Calculated properties

At the PBEsol level, Ba2InO3Br(1 0 0) (space group P4/nmm) (8.5-Å-thick slab) shows an ionization potential (IP) of 4.99 eV.
According to HSE03, the (110) surface of BaZrF6 (space group Cmme) (12.6 Å film) has an ionization potential (IP) of 9.69 eV.